First-principles data

DFT-LDA predicts that Al2AsSb (space group No. 156) has a lowest optical phonon at the zone centre (negative if imaginary) of 56.86 cm⁻¹.